DFT results

When α-GeTe (space group R3m) is calculated with PBE0@PBE, the calculated band gap is 1.3 eV. Experiment gives it an optical gap of 0.8 eV (crystalline, approximate absorption edge, probably Burstein-shifted above the true gap).
When AlB2-type TaB2 (space group P6/mmm) is calculated with DFT-LDA, the density of states within about 0.2 eV of the Fermi level is 0.318 states/eV per atom and the mean Fermi velocity is 9.035 10⁵ m/s.
When cubic ZnO (space group F$\bar{4}$3m) ((111) in-plane biaxial strain of +1%) is calculated with GW (G0W0 from PBE), the calculated band gap is 1.8 eV. When unstrained ZnO (zinc blende, F-43m) is measured, the band gap is 3.27 eV.
When tetragonal BeZnS$_2$ (space group P$\bar{4}$m2) is calculated with PET-OMat-S (machine-learned potential), the elastic constant C44 is 58.33 GPa, the Poisson's ratio (Hill average) is 0.261, the longitudinal speed of sound in a polycrystal is 6.480 km/s, the transverse speed of sound in a polycrystal is 3.687 km/s and the elastic Debye temperature is 472.7 K.